First-principles data

r2SCAN run on monoclinic zirconium(IV) oxide [P2_1/c], interstitial hydrogen atom neighboring substitutional carbon on the oxygen site (H_i–C_O), O site (3 × Zr, 2.05–2.16 Å), q = +3 finished: Zr Bader charge (one atom, 2.7 Å from the defect center) = 2.61 e, Zr Bader charge (one atom, 2.9 Å from the defect center) = 2.67 e, O Bader charge (one atom, 3.0 Å from the defect center) = -1.37 e, Zr Bader charge (one atom, 3.0 Å from the defect center) = 2.63 e, O Bader charge (one atom, 3.1 Å from the defect center) = -1.32 e, O Bader charge (mean of 2 atoms, 3.3 Å from defect centre) = -1.35 e